compound  symmetry  theory  electronic density of states near the Fermi level (within about 0.4 eV) [states/eV per atom]
LuZrCoNiAl  Pmm2  BEEF-vdW  0.899